Simulation summary

HSE06-D3(BJ)//r²SCAN+rVV10 predicts that the reaction O-Hf(C5H5)(NMe2)2* + MeOH → O-Hf(C5H5)(NMe2)(OMe)* + HNMe2 (co-reactant's ligand exchange; following O-H* + HfCp(NMe2)3 → O-Hf(C5H5)(NMe2)2* + HNMe2; the grafted Hf is bonded to one O of the surface) on hydroxylated (101) surface of α-cristobalite SiO₂, 4.9 OH nm⁻², all single silanols (1.63 nm² simulation cell) (remark: not checked against measurements) has a ΔE_ads before reaction (negative if bound) of -0.82 eV, a reaction energy from separated reactants to separated products of -0.53 eV, an energy change from the separated reactants to the separated products, at the energetically preferred site found of -0.75 eV, a reaction energy from separated reactants to adsorbed products, before desorption of -0.61 eV and a desorption energy E_des (gaseous product) of 0.08 eV.
HSE06-D3(BJ)//r²SCAN+rVV10 with a ωB97M-V cluster correction predicts that the etch step (*Si)2SiF2 + H2O(g) → (*Si)SiF2(OH) + *SiH (H2O breaking the Si-Si back bond; once the site has reacted with 1 F2) on Si(100)-(2×1), with one F on each dimer atom (1.18 nm² cell) (remark: not checked against measurements) has an energy of adsorption before reaction (negative = favourable) of -0.50 eV and a product energy relative to the separated reactants of -1.09 eV.